[GGA-PBEsol] YRhGe (yttrium rhodium germanide) (Pnma), neutral missing Ge atom, supercell size: 24 atoms, reference: pure elements: ΔEf = 3.02 eV
[GGA-PBEsol] BeCdZn₂S₄ (beryllium cadmium zinc sulfide) (Cm), neutral missing S atom (site 6 of 8), supercell size: 32 atoms, reference: pure elements: ΔEf = 3.08 eV